{"compound": "MgBr2", "space_group": "Pnma", "lab value": "MgBr2 (P-3m1): density 3720 kg/m³ (298 K), cohesive energy 3.222 eV per atom", "method": "r2SCAN+rVV10", "density [g/cm³]": 3.90, "energy above competing phases [meV/atom]": 23, "cohesive energy [eV/atom]": 3.28}
{"compound": "ZnZrB2O6", "space_group": "R-3", "method": "r2SCAN+rVV10", "density [g/cm³]": 4.63, "energy above competing phases [meV/atom]": 51, "cohesive energy [eV/atom]": 6.51}
{"compound": "ReIrAs2Te2", "space_group": "P21", "method": "r2SCAN+rVV10", "density [g/cm³]": 10.70, "cohesive energy [eV/atom]": 4.76}
{"compound": "SnBeCu2S4", "space_group": "I-42m", "method": "r2SCAN", "density [g/cm³]": 4.34, "energy above competing phases [meV/atom]": 26, "cohesive energy [eV/atom]": 3.93}